SnAgY [P6̄2m] by DFT (r2SCAN) -> shear modulus 44 GPa, Young's modulus 110 GPa